DFT (r2SCAN) predicts that magnesium on the boron site in c-boron arsenide (remark: this charge state isn't settled) has a distance from the Mg atom to its nearest neighbour, As (charge 0) of 2.30 Å and a displacement of the Mg atom from the lattice site (charge 0) of 0.04 Å.